{"compound": "rock salt Al0.75Sc0.25N with Zn on 4.17% of the cation sites and Si on 4.17% of the cation sites", "system": "stress-free, one quasi-random Al32Sc12Si2Zn2N48 cell", "method": "r2SCAN+rVV10", "ECN of Si": 5.9, "average bond length of Si [angstrom]": 1.967, "ECN of N": 5.7, "average bond length of N [angstrom]": 2.072}